r2SCAN gives ⅔ H + ⅓ Cl on Si(111) at −2.5% strain an ionization energy I of 5.09 eV and an electron affinity of 4.62 eV.